Task: estimate the RPBE//rev-vdW-DF2 result for splitting of Al(C2H5)I* into AlI* + C2H5* on the mixed aluminum/scandium-terminated Al3Sc(111) surface (remark: this method puts whole depositions too far uphill).
Answer: ΔrE for separately adsorbed species 0.37 eV

Task: estimate the r2SCAN+rVV10//rev-vdW-DF2 result for *CHNH → *HCN + *H on the Al/Co-terminated CoAl(110) facet (remark: not checked against measurements; the slab's lower magnetic state isn't used).
Answer: ΔrE for separately adsorbed species -0.59 eV

Task: estimate the r2SCAN+rVV10//rev-vdW-DF2 result for decomposition of adsorbed CHC(CH)OH to adsorbed CHCOH and adsorbed CH on the Ni(111) surface (remark: not checked against measurements).
Answer: ΔrE for separately adsorbed species -0.04 eV

Task: estimate the rev-vdW-DF2//r2SCAN+rVV10 result for the reaction BH* → B* + H* (decomposition of an adsorbed fragment; the group's H moves to a surface Si atom that is bonded to its site) bridging neighbouring atoms of two dimers in one row (Si and Si) on otherwise unpassivated Si(001)-(2×1) (2.36 nm² cell) (remark: not checked against measurements; a state with two lone dangling bonds may have a lower, spin-polarized form; its electronic state is in doubt; the surface rearranged as it relaxed).
Answer: ΔE_rxn 0.53 eV

Task: estimate the RPBE//rev-vdW-DF2 result for the SiClI2* → SiI2* + Cl* step on the Si-terminated IrSi(011) slab (axes b < a < c) (remark: not checked against measurements).
Answer: ΔrE for separately adsorbed species -0.72 eV

Task: estimate the optB88-vdW//rev-vdW-DF2 result for the reaction MoBr2* → MoBr* + Br* on Si-terminated Mo3Si(110) (remark: this method puts whole depositions too far uphill).
Answer: ΔrE for separately adsorbed species 0.30 eV

Task: estimate the rev-vdW-DF2//r2SCAN+rVV10 result for the reaction SiMe3Cl → SiC3H9* + Cl* (SiMe3Cl = chlorotrimethylsilane) on amorphous Al2O3 with 7.2 OH/nm² (1.11 nm² cell) (remark: not checked against measurements; one patch of a glass that a learned potential made; the slab has a lower form).
Answer: ΔEr for forming the adsorbed products from the non-interacting reactants -0.77 eV

Q: What does optB88-vdW//rev-vdW-DF2 give for MoO((CH3)3CN)* → MoO* + (CH3)3CN* on the Mo(111) surface (remark: this method puts whole depositions too far uphill)?
A: The ΔrE for separately adsorbed species is 0.75 eV.